Computed values

compound; system; functional; remark; transition level above valence band of Si0.25Ge0.75 (-1/-2) [eV]
a Si vacancy near the interface of SiO2 on relaxed Si0.25Ge0.75(001); 2.4 Å into the Si0.25Ge0.75 from interface 1, at a site bonded to 2 Ge + 2 Si; HISS; "one site in one model; includes a wider rearrangement of the stack; not converged with the cell's size; the same calculation in HSE06 missed its lab check"; 0.80